Computed values

compound & symmetry & functional & ⟨d_NN⟩ (Mn site, 10-fold coordination) [Å] \\
\hline
MnRu5Sn6 & No. 12 & DFT-r2SCAN & 2.770 \\